First-principles data

Compound & Space group & Case & Method & Result \\
\hline
ThCoAl$_{2}$ & Cmcm & - & DFT-r2SCAN & mass density 7.75 g/cc; decomposition energy ΔE$_{d}$ (compound minus competing phases) 32 meV/atom; cohesive energy 4.91 eV atom⁻¹; D(E$_{F}$) 0.75 per eV per atom \\
ZnPtO$_{3}$ & R3c & - & vdW-DF-cx & mass density 9.66 g/cc; decomposition energy ΔE$_{d}$ (compound minus competing phases) 47 meV/atom \\
BaBi$_{2}$Sb & P4/mmm & - & optB86b-vdW & mass density 8.70 g/cc; decomposition energy ΔE$_{d}$ (compound minus competing phases) 38 meV/atom; D(E$_{F}$) 0.51 per eV per atom \\
RbMg(CO$_{3}$)F & P$\bar{6}$2m & - & DFT-r2SCAN & mass density 3.40 g/cc; decomposition energy ΔE$_{d}$ (compound minus competing phases) -12 meV/atom; cohesive energy 5.23 eV atom⁻¹ \\
ZnCoO$_{2}$ & Pmc2$_{1}$ & - & r²SCAN+U & mass density 5.45 g/cc; decomposition energy ΔE$_{d}$ (compound minus competing phases) 4 meV/atom \\
K$_{4}$WO$_{4}$Te & P3m1 & - & r²SCAN+rVV10 & mass density 3.59 g/cc; cohesive energy 4.58 eV atom⁻¹ \\
Rb$_{3}$Au$_{3}$Bi$_{2}$ & R$\bar{3}$m & - & r²SCAN+rVV10 & mass density 7.95 g/cc; decomposition energy ΔE$_{d}$ (compound minus competing phases) -18 meV/atom; cohesive energy 2.79 eV atom⁻¹ \\
YbCuP & I41md & - & DFT-r2SCAN & mass density 8.40 g/cc; decomposition energy ΔE$_{d}$ (compound minus competing phases) 25 meV/atom; cohesive energy 4.12 eV atom⁻¹; D(E$_{F}$) 1.28 per eV per atom \\
RbGaTe$_{2}$ & I4/mcm & - & DFT-PBE & mass density 4.73 g/cc; decomposition energy ΔE$_{d}$ (compound minus competing phases) -42 meV/atom; cohesive energy 2.75 eV atom⁻¹ \\
Pt$_{5}$Bi$_{4}$Te$_{2}$ & P$\bar{3}$m1 & no spin & r²SCAN+rVV10 & mass density 13.37 g/cc; cohesive energy 4.44 eV atom⁻¹; D(E$_{F}$) 0.464 per eV per atom \\
MnMoO4·H2O & P-1 & - & r²SCAN+U+rVV10 & mass density 3.85 g/cc; decomposition energy ΔE$_{d}$ (compound minus competing phases) 26 meV/atom \\
SrP$_{2}$O$_{3}$N$_{2}$ & Pmc2$_{1}$ & - & DFT-PBE & mass density 3.22 g/cc; decomposition energy ΔE$_{d}$ (compound minus competing phases) 54 meV/atom; cohesive energy 5.33 eV atom⁻¹ \\
Ca$_{6}$Rh & P$\bar{3}$m1 & - & r²SCAN+rVV10 & mass density 2.17 g/cc; cohesive energy 2.75 eV atom⁻¹ \\
FeCrTiS4 & Imma & - & DFT-r2SCAN & mass density 3.70 g/cc; decomposition energy ΔE$_{d}$ (compound minus competing phases) 27 meV/atom; cohesive energy 4.63 eV atom⁻¹; D(E$_{F}$) 0.08 per eV per atom \\
Ta$_{3}$B$_{3}$C & Cmcm & - & DFT-r2SCAN & mass density 13.51 g/cc; decomposition energy ΔE$_{d}$ (compound minus competing phases) 8 meV/atom; cohesive energy 7.91 eV atom⁻¹; D(E$_{F}$) 0.20 per eV per atom \\
CaCu$_{3}$Rh$_{4}$O$_{12}$ & Im$\bar{3}$ & - & DFT-r2SCAN & mass density 6.87 g/cc; decomposition energy ΔE$_{d}$ (compound minus competing phases) 5 meV/atom; cohesive energy 4.61 eV atom⁻¹; D(E$_{F}$) 0.49 per eV per atom \\
SrCrO$_{2}$ & I$\bar{4}$2d & - & DFT-r2SCAN & mass density 5.04 g/cc; cohesive energy 4.95 eV atom⁻¹ \\
PuSnAsP & P4/nmm & - & DFT-PBE & mass density 8.06 g/cc; decomposition energy ΔE$_{d}$ (compound minus competing phases) 115 meV/atom; cohesive energy 3.76 eV atom⁻¹; D(E$_{F}$) 1.96 per eV per atom \\
Mo$_{5}$Si$_{2}$N$_{8}$ & R3m & - & DFT-PBE & mass density 6.60 g/cc; decomposition energy ΔE$_{d}$ (compound minus competing phases) 21 meV/atom; cohesive energy 6.10 eV atom⁻¹; D(E$_{F}$) 0.35 per eV per atom \\
CuFeCrO$_{4}$ & Imma & - & r²SCAN+U & mass density 5.37 g/cc \\
Cs$_{2}$Nb$_{3}$Cl$_{9}$ & C2/m & - & r²SCAN+rVV10 & mass density 3.69 g/cc; decomposition energy ΔE$_{d}$ (compound minus competing phases) -13 meV/atom; cohesive energy 4.26 eV atom⁻¹ \\
VRuPd$_{2}$ & P4/mmm & - & DFT-r2SCAN & mass density 10.76 g/cc; cohesive energy 4.99 eV atom⁻¹; D(E$_{F}$) 0.92 per eV per atom \\
CoMn$_{3}$Se$_{4}$ & I$\bar{4}$2m & - & r²SCAN+rVV10 & mass density 4.75 g/cc; decomposition energy ΔE$_{d}$ (compound minus competing phases) 35 meV/atom; cohesive energy 4.01 eV atom⁻¹ \\
Ti$_{4}$H$_{5}$ & I4$_{1}$/amd & - & DFT-r2SCAN & mass density 4.03 g/cc; cohesive energy 3.83 eV atom⁻¹; D(E$_{F}$) 0.55 per eV per atom \\